crystal	space group	case	measured	theory	remark	result
Sr3Si4As	R-3m	-	-	r2SCAN+rVV10	-	principal plasma energy ratio ħω_p,mid/ħω_p,max 1; solar absorptivity of a planar surface 63 %; visible light transmittance of a film 10 nm thick 39 %; −Re(ε)/Im(ε) at a wavelength of 633 nm 0.00; reflectance R at λ = 633 nm 35 %; difference in %R between polarizations (λ = 633 nm) 2 points
CaTeO3	Pnma	-	CaTeO3 (phase not stated): formation enthalpy -1123 kJ/mol	r²SCAN	-	formation energy -2.1 eV per atom
Cu3TaTe4	P-43m	temperature: 300	-	Boltzmann equation in PET-MAD, on a structure that the potential relaxed and DFT didn't	-	direction-averaged lattice thermal conductivity at 300 K from the phonon BTE with a machine-learning interatomic potential 5.75 W/(m K); lattice contribution to the thermal conductivity at 300 K, maximum over all directions (Boltzmann transport, machine-learnt potential) 5.75 W/(m K); lowest directional lattice thermal conductivity at 300 K from the Boltzmann transport equation with a machine-learning interatomic potential 5.75 W/(m K); ratio of maximum to minimum directional lattice thermal conductivity at 300 K from the Boltzmann transport equation with a machine learning interatomic potential 1.00; average isotopically pure lattice thermal conductivity at 300 K (BTE, machine-learning potential) 5.83 W/(m K); MLIP-BTE average phonon linewidth normalized by frequency at 300 K 1.35 %
gamma-Cu2V2O7	-	-	-	r2SCAN+U, with HSE06's ε∞	-	highest Γ-point phonon frequency including LO–TO splitting 1009 cm-1; maximum refractive index n over all polarization directions 2.18
ScNb2N2H	P-3m1	(01-11) face	-	r²SCAN	-	vacuum work function 3.1 eV
RuSi7	R-3	-	-	r²SCAN	-	magnetic moment 0.0 μB/atom
Be3Al9C3N7	R3m	-	-	r2SCAN+rVV10	-	ρ 3.10 g cm⁻³; ΔE vs. competing phases 40 meV per atom; cohesive energy of the solid 5.77 eV per atom
Na6PdGe2S8	P-1	-	-	rev-vdW-DF2	-	ρ 2.79 g cm⁻³; ΔE vs. competing phases 32 meV per atom
PdBi3	Im-3	spin-orbit: if heavy	-	Eliashberg theory (on r2SCAN's linear response, with PBEsol's spin-orbit correction)	-	clean-limit coherence length (r2SCAN, with any SOC correction) 81 nm; product λ⟨ω²⟩ of EPC constant and mean square phonon frequency in r2SCAN, with any SOC correction 64 meV²
Ca2LaN2	R-3m	-	-	vdW-DF-cx	-	magnetic moment 0.0 μB/atom
Tl2NbS2	P6_3/mmc	-	-	r²SCAN	-	lowest of the three principal plasma energies 2.41 eV; principal plasma energy ratio ħω_p,mid/ħω_p,max 1; solar absorptivity of a planar surface 44 %; visible light transmittance of a film 10 nm thick 54 %; −Re(ε)/Im(ε) at a wavelength of 633 nm 0.48; reflectance R at λ = 633 nm 45 %
ScRu2Ge2	I4/mmm	-	-	r²SCAN	-	bulk elastic modulus 156 GPa
In4Bi3	P2_1/m	(100) face	-	r2SCAN+rVV10	-	surface energy σ 0.5 J/m^2
MgHgZnP2	I4_1/acd	temperature: 300	-	Boltzmann equation in PET-MAD, on a structure that the potential relaxed and DFT didn't	-	proportion of lattice thermal conductivity due to interband phonon tunnelling at 300 K (Boltzmann transport, machine-learned interatomic potential) 59.29 %; proportion of heat-carrying phonon scattering due to 4-phonon interactions at 300 K (Peierls-Boltzmann equation, machine-learning force field) 13.8 %; phonon mean-free-path at a normalised accumulated thermal conductivity of 0.5 at 300 K (Peierls–Boltzmann equation, ML interatomic potential) 12.9 nm; lattice contribution to the a-axis thermal conductivity at 300 K (MLFF + BTE) 0.41 W/(m K); MLIP-based phonon thermal conductivity in the b direction at 300 K from Boltzmann transport theory 0.41 W/(m K); lattice thermal conductivity along the c axis at 300 K (BTE, MLIP) 0.40 W/(m K)
ReFeB	Pnma	-	-	r²SCAN	-	formation energy -0.2 eV per atom
ZnCo2S3	I-4m2	temperature: 300	-	r2SCAN+rVV10	without scattering by spins	r2SCAN Boltzmann-transport lattice thermal conductivity κl along the best-conducting direction at 300 K 41.40 W/(m K); direction-averaged phonon thermal conductivity of the isotopically pure crystal at 300 K from the Boltzmann transport equation with r2SCAN 39.88 W/(m K); a-axis lattice thermal conductivity at 300 K (r2SCAN, phonon BTE) 41.40 W/(m K); b-axis lattice thermal conductivity at 300 K from the Boltzmann transport equation with r2SCAN 41.40 W/(m K); lattice thermal conductivity κL in the c direction at 300 K from the phonon BTE with the r2SCAN functional 29.41 W/(m K)
LiNbO3-type ZnSnO3	R3c	-	band gap 3.4 eV	G0W0 with spin-orbit coupling	-	theoretical band gap Eg 3.6 eV
ThPt15In2Sn2	P4/mmm	-	-	r²SCAN	-	bulk elastic modulus 211 GPa
cubic Laves phase LaOs2	-	-	-	r²SCAN	-	formation energy 0.0 eV per atom
TiAl7	P4/mmm	-	-	anisotropic Eliashberg theory in PBEsol	-	critical temperature within the anisotropic Migdal–Eliashberg formalism 5.8 K
CuAl4	I4/mmm	-	-	GGA-PBEsol	-	G 42 GPa; Young modulus 111 GPa
PdAu	I4_1/amd	-	-	r²SCAN	-	G 47 GPa; Young modulus 129 GPa
trirutile-type NiSb2O6	-	(110) face	-	r2SCAN+U	-	valence band maximum below the vacuum level 7.2 eV
CsAu2	Immm	-	-	r2SCAN, from the optical spectrum	-	Drude plasma energy ħω_p 4.20 eV
RbK3PbGe3	P-43n	-	-	HSE	-	theoretical smallest direct gap 1.46 eV
BaCa2Bi3	P4/mmm	-	-	rev-vdW-DF2	-	ρ 7.17 g cm⁻³; total density of states (TDOS) at EF 0.402 per eV per atom
Ni3GaB	Pm-3m	(110) surface, no spin	-	r²SCAN	-	surface energy σ 1.6 J/m^2
Nd(OH)3	P6_3/m	-	-	r²SCAN	-	average volume per atom 10 Å^3/atom
Cs2Se2S	Pmc21	(112) surface	-	r²SCAN	-	surface energy σ 0.2 J/m^2
PdCu5Zn6	P-3m1	(11-20) face	-	r²SCAN	-	surface energy σ 1.3 J/m^2
WSBr	F-43m	-	-	r2SCAN+rVV10	-	bulk elastic modulus 70 GPa
Nb6AlSn	Pm-3	-	-	r²SCAN	-	theoretical band gap Eg 0.0 eV